Relaxed structures from a DFT study of SiCl4 adsorbed on Si-terminated Mo3Si(110) precovered with 5.9 I per nm²

They can include metastable forms and reference structures, such as a clean host or a free molecule. Learned potentials proposed many of the starting structures, and made any amorphous part.

A slab (Cl4I8Mo48Si25), relaxed in rev-vdW-DF2 with the first 32 atoms held:
85
Lattice="11.9807 0 0 -3.9936 11.2955 0 0 0 27.5" pbc="T T F"
Si 5.99 0 6
Si 9.984 1.412 6
Si 1.997 2.824 6
Si 5.99 4.236 6
Si -1.997 5.648 6
Si 1.997 7.06 6
Si 5.99 8.472 6
Si -1.997 9.884 6
Mo 0.499 0.706 6.865
Mo 3.494 0.706 6.865
Mo -0.499 3.53 6.865
Mo 8.486 3.53 6.865
Mo 4.493 6.354 6.865
Mo 7.488 6.354 6.865
Mo 0.499 9.178 6.865
Mo 3.494 9.178 6.865
Mo 7.987 0.706 7.729
Mo 5.99 2.118 7.729
Mo 3.994 3.53 7.729
Mo 1.997 4.942 7.729
Mo 0 6.354 7.729
Mo -1.997 7.766 7.729
Mo 7.987 9.178 7.729
Mo 5.99 10.589 7.729
Mo 1.498 2.118 8.594
Mo 10.483 2.118 8.594
Mo 6.489 4.942 8.594
Mo 9.485 4.942 8.594
Mo 2.496 7.766 8.594
Mo 5.491 7.766 8.594
Mo -1.498 10.589 8.594
Mo 1.498 10.589 8.594
Si 11.975 0 9.44
Si 3.992 1.418 9.44
Si 7.981 2.824 9.44
Si -0.002 4.242 9.439
Si 3.988 5.647 9.439
Si 7.986 7.066 9.44
Si -0.006 8.472 9.44
Si 3.992 9.89 9.44
Mo 9.418 0.627 10.324
Mo 6.542 0.795 10.324
Mo 5.426 3.451 10.324
Mo 2.549 3.618 10.323
Mo 1.433 6.275 10.323
Mo -1.445 6.442 10.324
Mo -2.563 9.099 10.325
Mo 6.541 9.266 10.323
Mo 1.997 0.705 11.124
Mo 0.002 2.119 11.124
Mo 9.983 3.527 11.123
Mo 7.989 4.942 11.124
Mo 5.991 6.352 11.124
Mo 3.996 7.767 11.124
Mo 1.997 9.176 11.124
Mo 0.003 10.592 11.123
Mo 4.386 1.948 12.13
Mo 7.613 2.275 12.129
Mo 0.394 4.771 12.124
Mo 3.621 5.1 12.126
Mo 8.377 7.594 12.129
Mo -0.372 7.923 12.124
Mo 4.386 10.419 12.13
Mo 7.611 10.747 12.127
Si 5.998 0.059 12.697
Si 9.931 1.385 12.697
Si 2.004 2.883 12.696
Si 5.938 4.209 12.696
Si -1.991 5.705 12.694
Si 1.945 7.034 12.697
Si 5.999 8.531 12.697
Si -2.051 9.862 12.695
I 11.227 0.448 14.842
I 3.32 1.978 14.845
I 7.232 3.272 14.841
I -0.675 4.807 14.831
I 3.245 6.082 14.833
I 7.321 7.621 14.845
I -0.77 8.932 14.83
I 3.321 10.444 14.845
Cl 1.602 8.062 17.858
Cl 1.308 4.775 18.282
Cl -1.405 6.708 18.3
Si 0.562 6.594 18.816
Cl 0.749 6.837 20.828

A slab (Cl4I8Mo48Si25), relaxed in rev-vdW-DF2 with the first 32 atoms held:
85
Lattice="11.9807 0 0 -3.9936 11.2955 0 0 0 27.5" pbc="T T F"
Si 5.99 0 6
Si 9.984 1.412 6
Si 1.997 2.824 6
Si 5.99 4.236 6
Si -1.997 5.648 6
Si 1.997 7.06 6
Si 5.99 8.472 6
Si -1.997 9.884 6
Mo 0.499 0.706 6.865
Mo 3.494 0.706 6.865
Mo -0.499 3.53 6.865
Mo 8.486 3.53 6.865
Mo 4.493 6.354 6.865
Mo 7.488 6.354 6.865
Mo 0.499 9.178 6.865
Mo 3.494 9.178 6.865
Mo 7.987 0.706 7.729
Mo 5.99 2.118 7.729
Mo 3.994 3.53 7.729
Mo 1.997 4.942 7.729
Mo 0 6.354 7.729
Mo -1.997 7.766 7.729
Mo 7.987 9.178 7.729
Mo 5.99 10.589 7.729
Mo 1.498 2.118 8.594
Mo 10.483 2.118 8.594
Mo 6.489 4.942 8.594
Mo 9.485 4.942 8.594
Mo 2.496 7.766 8.594
Mo 5.491 7.766 8.594
Mo -1.498 10.589 8.594
Mo 1.498 10.589 8.594
Si 3.999 1.412 9.439
Si 7.989 2.818 9.44
Si 0.006 4.236 9.44
Si 3.995 5.642 9.439
Si 7.992 7.06 9.44
Si 0.002 8.466 9.439
Si 4 9.884 9.439
Si -3.992 11.29 9.44
Mo 9.432 0.618 10.323
Mo 6.555 0.785 10.324
Mo 5.439 3.442 10.323
Mo 2.562 3.608 10.324
Mo 1.445 6.264 10.324
Mo -1.432 6.432 10.323
Mo -2.549 9.089 10.323
Mo 6.556 9.257 10.325
Mo 1.996 0.708 11.124
Mo -0.002 2.117 11.125
Mo 9.983 3.531 11.125
Mo 7.985 4.94 11.124
Mo 5.991 6.355 11.124
Mo 3.992 7.764 11.123
Mo 1.998 9.181 11.123
Mo -0.002 10.589 11.123
Mo 4.366 1.96 12.127
Mo 7.594 2.288 12.13
Mo 0.373 4.783 12.128
Mo 3.602 5.112 12.129
Mo 8.363 7.608 12.127
Mo -0.394 7.936 12.123
Mo 4.367 10.435 12.125
Mo 7.597 10.762 12.13
Si 6.043 0.027 12.698
Si 9.975 1.353 12.696
Si 2.05 2.851 12.696
Si 5.982 4.177 12.697
Si -1.944 5.674 12.696
Si 1.992 7.002 12.693
Si 6.044 8.494 12.695
Si -2.003 9.824 12.696
I 4.737 0.975 14.835
I 8.656 2.26 14.846
I 0.757 3.793 14.841
I 4.66 5.089 14.845
I 8.745 6.617 14.843
I 0.675 7.904 14.825
I 4.762 9.421 14.831
I -3.317 10.733 14.845
Cl 3.123 11.246 17.919
Cl 2.778 7.947 18.146
Cl 0.088 9.909 18.152
Si 2.029 9.743 18.75
Cl 2.123 9.868 20.779

A slab (Cl4I8Mo48Si25), relaxed in rev-vdW-DF2 with the first 32 atoms held:
85
Lattice="11.9807 0 0 -3.9936 11.2955 0 0 0 27.5" pbc="T T F"
Si 5.99 0 6
Si 9.984 1.412 6
Si 1.997 2.824 6
Si 5.99 4.236 6
Si -1.997 5.648 6
Si 1.997 7.06 6
Si 5.99 8.472 6
Si -1.997 9.884 6
Mo 0.499 0.706 6.865
Mo 3.494 0.706 6.865
Mo -0.499 3.53 6.865
Mo 8.486 3.53 6.865
Mo 4.493 6.354 6.865
Mo 7.488 6.354 6.865
Mo 0.499 9.178 6.865
Mo 3.494 9.178 6.865
Mo 7.987 0.706 7.729
Mo 5.99 2.118 7.729
Mo 3.994 3.53 7.729
Mo 1.997 4.942 7.729
Mo 0 6.354 7.729
Mo -1.997 7.766 7.729
Mo 7.987 9.178 7.729
Mo 5.99 10.589 7.729
Mo 1.498 2.118 8.594
Mo 10.483 2.118 8.594
Mo 6.489 4.942 8.594
Mo 9.485 4.942 8.594
Mo 2.496 7.766 8.594
Mo 5.491 7.766 8.594
Mo -1.498 10.589 8.594
Mo 1.498 10.589 8.594
Si 11.975 0 9.44
Si 3.992 1.418 9.44
Si 7.981 2.824 9.44
Si -0.001 4.242 9.44
Si 3.987 5.647 9.439
Si 7.985 7.065 9.439
Si -0.005 8.471 9.439
Si 3.992 9.89 9.44
Mo 9.418 0.627 10.325
Mo 6.541 0.795 10.323
Mo 5.425 3.451 10.324
Mo 2.548 3.618 10.324
Mo 1.432 6.274 10.324
Mo -1.444 6.441 10.323
Mo -2.561 9.099 10.323
Mo 6.542 9.266 10.324
Mo 1.997 0.705 11.124
Mo 0.003 2.12 11.124
Mo 9.984 3.529 11.124
Mo 7.989 4.942 11.124
Mo 5.989 6.351 11.123
Mo 3.995 7.766 11.124
Mo 1.997 9.176 11.124
Mo 0.002 10.591 11.124
Mo 4.386 1.948 12.13
Mo 7.611 2.275 12.127
Mo 0.393 4.772 12.13
Mo 3.62 5.098 12.129
Mo 8.381 7.595 12.123
Mo -0.372 7.923 12.126
Mo 4.384 10.418 12.129
Mo 7.615 10.746 12.124
Si 5.999 0.059 12.697
Si 9.93 1.39 12.695
Si 2.004 2.883 12.697
Si 5.937 4.209 12.697
Si -1.99 5.707 12.696
Si 1.944 7.033 12.696
Si 5.996 8.529 12.694
Si -2.049 9.857 12.697
I 11.211 0.459 14.832
I 3.321 1.971 14.845
I 7.233 3.272 14.842
I -0.674 4.803 14.845
I 3.239 6.096 14.842
I 7.312 7.629 14.829
I -0.749 8.906 14.832
I 3.327 10.445 14.845
Cl -2.409 10.851 17.866
Cl 9.288 7.56 18.261
Cl 6.57 9.486 18.305
Si 8.539 9.372 18.814
Cl -3.247 9.595 20.827

A slab (Cl4I8Mo48Si25), relaxed in rev-vdW-DF2 with the first 32 atoms held:
85
Lattice="11.9807 0 0 -3.9936 11.2955 0 0 0 27.5" pbc="T T F"
Si 5.99 0 6
Si 9.984 1.412 6
Si 1.997 2.824 6
Si 5.99 4.236 6
Si -1.997 5.648 6
Si 1.997 7.06 6
Si 5.99 8.472 6
Si -1.997 9.884 6
Mo 0.499 0.706 6.865
Mo 3.494 0.706 6.865
Mo -0.499 3.53 6.865
Mo 8.486 3.53 6.865
Mo 4.493 6.354 6.865
Mo 7.488 6.354 6.865
Mo 0.499 9.178 6.865
Mo 3.494 9.178 6.865
Mo 7.987 0.706 7.729
Mo 5.99 2.118 7.729
Mo 3.994 3.53 7.729
Mo 1.997 4.942 7.729
Mo 0 6.354 7.729
Mo -1.997 7.766 7.729
Mo 7.987 9.178 7.729
Mo 5.99 10.589 7.729
Mo 1.498 2.118 8.594
Mo 10.483 2.118 8.594
Mo 6.489 4.942 8.594
Mo 9.485 4.942 8.594
Mo 2.496 7.766 8.594
Mo 5.491 7.766 8.594
Mo -1.498 10.589 8.594
Mo 1.498 10.589 8.594
Si 11.975 0 9.44
Si 3.992 1.418 9.44
Si 7.981 2.824 9.44
Si -0.002 4.242 9.44
Si 3.988 5.648 9.44
Si 7.986 7.065 9.439
Si -0.005 8.471 9.439
Si 3.992 9.89 9.44
Mo 9.418 0.627 10.325
Mo 6.541 0.795 10.323
Mo 5.425 3.451 10.324
Mo 2.548 3.619 10.324
Mo 1.432 6.275 10.324
Mo -1.444 6.441 10.323
Mo -2.561 9.099 10.323
Mo 6.542 9.266 10.324
Mo 1.997 0.705 11.124
Mo 0.003 2.12 11.123
Mo 9.984 3.529 11.124
Mo 7.989 4.942 11.124
Mo 5.989 6.351 11.123
Mo 3.995 7.766 11.124
Mo 1.997 9.176 11.124
Mo 0.002 10.591 11.124
Mo 4.386 1.948 12.13
Mo 7.611 2.276 12.127
Mo 0.392 4.772 12.13
Mo 3.619 5.098 12.129
Mo 8.381 7.595 12.123
Mo -0.372 7.924 12.126
Mo 4.384 10.418 12.129
Mo 7.614 10.747 12.124
Si 5.999 0.059 12.697
Si 9.93 1.39 12.694
Si 2.004 2.883 12.697
Si 5.937 4.209 12.697
Si -1.99 5.707 12.696
Si 1.944 7.033 12.696
Si 5.996 8.529 12.694
Si -2.049 9.858 12.697
I 11.211 0.462 14.83
I 3.321 1.972 14.845
I 7.234 3.272 14.842
I -0.674 4.803 14.845
I 3.239 6.096 14.842
I 7.312 7.63 14.83
I -0.75 8.906 14.833
I 3.327 10.445 14.845
Cl -2.417 10.884 17.862
Cl 9.26 7.598 18.285
Cl 6.551 9.536 18.287
Si 8.515 9.418 18.815
Cl -3.289 9.66 20.828

A slab (Cl4I8Mo48Si25), relaxed in rev-vdW-DF2 with the first 32 atoms held:
85
Lattice="11.9807 0 0 -3.9936 11.2955 0 0 0 27.5" pbc="T T F"
Si 5.99 0 6
Si 9.984 1.412 6
Si 1.997 2.824 6
Si 5.99 4.236 6
Si -1.997 5.648 6
Si 1.997 7.06 6
Si 5.99 8.472 6
Si -1.997 9.884 6
Mo 0.499 0.706 6.865
Mo 3.494 0.706 6.865
Mo -0.499 3.53 6.865
Mo 8.486 3.53 6.865
Mo 4.493 6.354 6.865
Mo 7.488 6.354 6.865
Mo 0.499 9.178 6.865
Mo 3.494 9.178 6.865
Mo 7.987 0.706 7.729
Mo 5.99 2.118 7.729
Mo 3.994 3.53 7.729
Mo 1.997 4.942 7.729
Mo 0 6.354 7.729
Mo -1.997 7.766 7.729
Mo 7.987 9.178 7.729
Mo 5.99 10.589 7.729
Mo 1.498 2.118 8.594
Mo 10.483 2.118 8.594
Mo 6.489 4.942 8.594
Mo 9.485 4.942 8.594
Mo 2.496 7.766 8.594
Mo 5.491 7.766 8.594
Mo -1.498 10.589 8.594
Mo 1.498 10.589 8.594
Si 11.975 0 9.44
Si 3.992 1.418 9.44
Si 7.981 2.824 9.439
Si -0.002 4.242 9.439
Si 3.988 5.647 9.439
Si 7.985 7.066 9.44
Si -0.006 8.472 9.44
Si 3.992 9.889 9.44
Mo 9.418 0.627 10.324
Mo 6.542 0.795 10.324
Mo 5.426 3.45 10.324
Mo 2.549 3.617 10.323
Mo 1.433 6.275 10.323
Mo -1.445 6.442 10.324
Mo -2.563 9.099 10.325
Mo 6.541 9.266 10.323
Mo 1.997 0.705 11.124
Mo 0.001 2.119 11.123
Mo 9.983 3.527 11.123
Mo 7.989 4.942 11.124
Mo 5.99 6.352 11.124
Mo 3.996 7.767 11.124
Mo 1.997 9.176 11.124
Mo 0.003 10.592 11.124
Mo 4.386 1.948 12.13
Mo 7.613 2.275 12.129
Mo 0.394 4.771 12.123
Mo 3.621 5.1 12.126
Mo 8.377 7.594 12.129
Mo -0.373 7.923 12.124
Mo 4.386 10.419 12.13
Mo 7.611 10.747 12.127
Si 5.998 0.059 12.697
Si 9.931 1.385 12.697
Si 2.004 2.883 12.696
Si 5.938 4.209 12.696
Si -1.992 5.705 12.694
Si 1.945 7.034 12.697
Si 5.999 8.531 12.697
Si -2.051 9.862 12.695
I 11.227 0.448 14.842
I 3.32 1.978 14.845
I 7.232 3.272 14.842
I -0.676 4.806 14.829
I 3.243 6.081 14.834
I 7.321 7.621 14.845
I -0.771 8.931 14.831
I 3.32 10.443 14.845
Cl 1.549 8.012 17.864
Cl 1.255 4.724 18.273
Cl -1.458 6.656 18.292
Si 0.507 6.54 18.813
Cl 0.689 6.774 20.826
